| Compound | Space group | Theory | Lowest ω<sub>opt</sub>(Γ) (< 0 if imaginary) [1/cm] |
|---|---|---|---|
| Mg<sub>3</sub>PBr<sub>3</sub> | Pm-3m | PET-OMAD-S (machine-learned potential) | 61.23 |